| Compound | Space group | System | Functional | Formation energy [eV per atom] | expt. |
|---|---|---|---|---|---|
| orthorhombic Ca-Au-Zn compound Ca₂AuZn | Amm2 | - | r2SCAN meta-GGA | -0.6 | - |
| rhombohedral calcium titanium oxide (CaTiO₃) | R-3 | - | r2SCAN meta-GGA | -3.4 | CaTiO3 (Pnma): formation enthalpy = -1660.6 kJ/mol (298 K) |
| Zn8GeSi7Sb4As12 | P1 | - | r2SCANh | -0.2 | - |
| Ba2CaO3 | P-3m1 | - | PBE0 | -2.6 | - |
| trigonal lanthanum platinum silicide (La₂Pt₆Si) | P-3m1 | - | r2SCAN meta-GGA | -1.1 | - |
| Ba2Zr3Nb4O18 | P21/c | - | r2SCAN meta-GGA | -3.3 | - |
| rhombohedral scandium molybdenum oxide (Sc₃MoO₆) | R-3 | - | HSE06 hybrid DFT | -3.2 | - |
| Heusler Ni2ZrGa | Fm-3m | no spin | r2SCAN meta-GGA | -0.5 | - |
| cubic Ge₃₂RhSi₃₁ | P-43m | - | r2SCAN meta-GGA | 0.0 | - |
| monoclinic zirconium manganese silicide (Zr₁₅MnSi₁₆) | C2 | - | DFT-LDA | -0.9 | - |
| orthorhombic Ca-Ni compound Ca₂Ni₃ | Cmce | - | r2SCAN meta-GGA | -0.1 | - |
| Na4AgCl5 | Immm | - | r2SCAN+rVV10 | -1.8 | - |
| NdRhCl | R-3m | - | vdW-DF3-opt2 | -1.4 | - |
| tetragonal actinium indium telluride (Ac₂InTe) | P4/mmm | - | r2SCAN meta-GGA | -1.1 | - |
| orthorhombic yttrium platinum sulfide (Y₄PtS₂) | Cmcm | - | r2SCAN+rVV10 | -1.7 | - |
| rhombohedral Zr-Fe-Co compound Zr₂Fe₂Co₁₅ | R-3m | - | r2SCAN meta-GGA | -0.1 | - |